First-principles data

isolated SnO2(110) slab of 4 cation planes built from the α-PbO2-like Pbcn phase, indices for (a, b, c) = (4.7, 5.7, 5.2) Å, 2 HF(ads) per 39 Å² on each side by r2SCAN+rVV10 (remark: not checked against measurements) → spacing between cation layers 1 and 2 (counted from the surface, mean of both faces) 3.640 Å, spacing between cation layers 2 and 3 (counted from the surface, mean of both faces) 3.642 Å